formula & symmetry & system & theory & remark & result \\
\hline
ZnSc2GeN4 & Pm, #6 & - & r²SCAN & doubtful & mh* (harmonic average over directions) 2.288 m_0 \\
LaNiCuGa & R3m, #160 & uniaxial strain ∥ [1-100]: -3% & LDA & - & density of states N(E) averaged over approximately EF ± 0.2 eV 0.721 states/eV per atom; average Fermi velocity 4.017 10⁵ m/s \\
BSe & R-3m & +0.8% biaxial strain in the (0001) plane & r2SCAN+D4 & - & elastic strain energy 1.771 meV per atom; ⟨σ∥⟩ (tension positive) 2.224 GPa \\
Mg5Se4Te & R3m, #160 & - & BEEF-vdW & - & mh* (harmonic average over directions) 0.537 m_0 \\
TaIr3Al2 & P4/mmm, #123 & - & r²SCAN & - & lattice parameter a 2.915 Å; lattice parameter c 10.02 Å; crystallographic density Dx 15.83 g cm⁻³; mean NN distance 2.614 Å; mean Ta–neighbor distance (12 nearest neighbors) 2.845 Å \\
L12 Fe3Pt & Pm-3m, #221 & under biaxial strain of -1.2% in the (110) plane & r²SCAN & - & lowest zone-center optical phonon frequency (negative if imaginary) 115.6 cm^-1 \\
GeSi7 & Cm, #8 & - & GFN1-xTB (tight binding) & - & lowest zone-center optical phonon frequency (negative if imaginary) 81.77 cm^-1 \\
BaMgTe2 & R-3m, #166 & - & GLLB-SC & - & mh* (harmonic average over directions) 0.367 m_0 \\
Nb2Ti3Ir & R-3m, #166 & - & HSE06 & - & lowest zone-center optical phonon frequency (negative if imaginary) 91.78 cm^-1 \\
SnSi6C & P-42m, #111 & under biaxial strain of +1.2% in the (001) plane & r²SCAN & - & lattice strain Δd/d0 of the (001) planes -1.076 % \\
PdNiB2 & Pmn21, #31 & - & HSE06 & - & density of states N(E) averaged over approximately EF ± 0.2 eV 0.267 states/eV per atom \\
Mg3ZnO4 & P3m1, #156 & under biaxial strain of +1.5% in the (0001) plane & r²SCAN & - & average volume per atom 12.0 Å^3/atom \\